First-principles data

Formula; Space group; System; Theory; Remark; Result
trigonal SnBr2 (stannous bromide); P-3m1; -; Meep, on r2SCAN with the gap of HSE06; -; "extinction ratio of the wire grid at 248 nm 43.5 dB; wire-grid transmission for the passed polarisation at 248 nm 35 %"
cubic NbO (niobium monoxide); Pm-3m; -; Meep, on r2SCAN; -; "extinction ratio of the wire grid at 248 nm 23.5 dB; wire-grid transmission for the passed polarisation at 248 nm 44 %"
chalcopyrite lithium indium telluride; -; -; Meep, on r2SCAN+rVV10 with the gap of HSE06; -; "extinction ratio of the wire grid at 248 nm 42.5 dB; wire-grid transmission for the passed polarisation at 248 nm 43 %"
Hf4AsN4Br2; R-3m; gap: HSE06, wavelength: 248, period: 100, width: 27, height: 75; Meep, on r2SCAN+D4; -; "extinction ratio of the wire grid at 248 nm 19.8 dB; wire-grid transmission for the passed polarisation at 248 nm 70 %"
monoclinic O9Ti2V2; C2/c; gap: HSE06, wavelength: 248, period: 100, width: 30, height: 150; Meep, on r2SCAN with the gap of HSE06; -; "extinction ratio of the wire grid at 248 nm 47.6 dB; wire-grid transmission for the passed polarisation at 248 nm 40 %"
Li2LuCu2Te4; R-3m; -; Meep, on r2SCAN+D4; -; "extinction ratio of the wire grid at 248 nm 58.6 dB; wire-grid transmission for the passed polarisation at 248 nm 41 %"
La3BiS6; Pmn21; -; Meep, on r2SCAN with the gap of HSE06; -; "extinction ratio of the wire grid at 248 nm 39.1 dB; wire-grid transmission for the passed polarisation at 248 nm 42 %"
tetragonal Bi2O2Te (bismuth oxytelluride); I4/mmm; gap: HSE06, wavelength: 248, period: 100, width: 30, height: 150; an index that was given by hand; with an index that was given by hand; "extinction ratio of the wire grid at 248 nm 53.5 dB; wire-grid transmission for the passed polarisation at 248 nm 42 %; film refractive index at 248 nm 2.73; optical constant k of the film at 248 nm 1.56"
Ag2CdGeO4; I-4; -; Meep, on r2SCAN; -; "extinction ratio of the wire grid at 248 nm 12.5 dB; wire-grid transmission for the passed polarisation at 248 nm 60 %"
tetragonal Ir2La3NiP3; I41md; gap: HSE06, wavelength: 248, period: 100, width: 30, height: 150; Meep, on r2SCAN; -; "extinction ratio of the wire grid at 248 nm 35.7 dB; wire-grid transmission for the passed polarisation at 248 nm 43 %"
rhombohedral ordered Ta0.5Nb0.5O; R-3m; -; Meep, on r2SCAN; -; "extinction ratio of the wire grid at 248 nm 19.5 dB; wire-grid transmission for the passed polarisation at 248 nm 45 %"
monoclinic BaHfPbS6Ti; P21/m; -; Meep, on r2SCAN with the gap of HSE06; -; "extinction ratio of the wire grid at 248 nm 48.8 dB; wire-grid transmission for the passed polarisation at 248 nm 40 %"